Calculated properties

G0W0@ωB97X-D3(BJ)//ωB97X-D3(BJ) predicts that gaseous ZnEt(iPr) (name: ethyl(isopropyl)zinc) has a binding energy of the occupied level numbered 1 from the HOMO, degenerate sets counted once of 8.6 eV.

a collision-limit estimate on ωB97M-V//PBE0-D3(BJ) gives the gas-phase reaction TiPh(OMe)3 → Ti(OMe)3 + Ph (remark: not checked against measurements) an upper bound on log10(k∞/s⁻¹) at 200 °C of -10.5, an upper bound on log10(k∞/s⁻¹) at 300 °C of -5.3 and an upper bound on log10(k∞/s⁻¹) at 400 °C of -1.6.

ωB97X-D3(BJ) predicts that the reactant complex (RC) of the protolysis NiClF(g) + HF(g) → NiF2(g) + HCl(g) (triplet state) has a ΔS with respect to the free reactants at 298 K and 1 bar of -116.3 J/(mol K), a length of the additional F-H bond between the two reactants of 1.57 Å, a Mayer bond index of the additional F–H bond joining the two reactants of 0.14, a sum of Hirshfeld atomic charges Σq over the fragment from reactant 1 of -0.05 e and a net spin population on the first reactant fragment of 1.96.

DFT (PBEsol) predicts that tetragonal BaTiO3 (P4mm, tetragonal) (tetragonal perovskite, shear loading on (011) toward [100] with all other stresses fully relaxed) (remark: in r2SCAN the structure is unstable, or nearly so, even before it's strained; the structure may change to another form before the highest stress) has a true shear stress τ at γ = 1.92% of 1.75 GPa, a true shear stress τ at γ = 2.4% of 2.33 GPa, a true shear stress τ at γ = 3.5% of 3.48 GPa, a true shear stress τ at γ = 7% of 7.04 GPa, a true shear stress τ at γ = 10.5% of 10.1 GPa and a true shear stress τ at γ = 14% of 12.4 GPa.

DD-RSH-CAM predicts that Li on Al's site in InAlP2 (P-4m2) has a zero-phonon line (ZPL) for electron capture at q = -1 of 1.79 eV, a lattice relaxation energy for electron capture by the -1 charge state of 0.30 eV, a ⟨ħω⟩ (e⁻ capture, initial q = -1) of 34 meV, a S (Huang–Rhys, lower bound) for e⁻ capture at q = -1 of 8.6, a classical activation energy for non-radiative electron capture by a centre of charge -1 of 1.89 eV and a vertical emission energy for radiative electron capture by the -1 state of 1.50 eV.

PBEsol at r²SCAN's lattice gives Ge on Zr's site next to interstitial O in monoclinic ZrO2 (P21/c) (charge +2, at a 3-fold site of O, C1 symmetry, local vibrational mode: the 2nd highest of 2, mainly a stretch of O-O) (remark: its lab check passed, but had no case like this; may lie within the host's longitudinal optical band) a harm. freq. of 818 1/cm.

r²SCAN ΔSCF on r²SCAN+rVV10 geometries gives a Cl atom (in C6H18Cl2GeSbSi2; bonded to Ge; accepting an H bond from O; one of 2 alike) of the adsorbed product of the step O-GeCl3* + Sb(SiMe3)3 → O-GeCl2(Sb(SiMe3)2)* + SiMe3Cl (earlier: GeCl4 binds at O-H and loses Cl as HCl) on α-cristobalite SiO2(101) with 4.9 single silanols per nm² (coverage 0.61 per nm²) (remark: not checked against measurements; the product may have lower forms; less sure, as electrons probably drifted into a level that the hole pulls down) an E_B(Cl 2p3/2) − E_B(Cl 2p3/2, Cl bonded to Ge in GeCl4 gas) of -1.36 eV and an electronic relaxation part of the chlorine 2p3/2 XPS shift, referenced to Cl attached to Ge in GeCl4 vapour of -1.04 eV.

r2SCAN meta-GGA predicts that an O atom (bonded to 2 Ga and 1 Zn; 2.89 Å from the defect) at an O vacancy holding one H (charge +1; as H on metal; the missing O was bonded to 3 Ga; nearest metals Ga at 1.8 Å, Ga at 1.9 Å, Ga at 2.9 Å, Ga at 3.5 Å and Zn at 3.5 Å) in amorphous Ga-Zn oxide (Ga:Zn = 2:1) (remark: such values missed their lab check; a learned potential made the glass) has a ¹⁷O quadrupolar coupling constant C_Q of 5.23 MHz and a quadrupole asymmetry parameter η of 0.14.